First-principles data

cubic Mo₇Mn [Im3̄m, no. 229], transition: Curie
functional: PBE linear response, mean field
Curie temperature T_C in the mean-field approximation (linear-response method): 432 K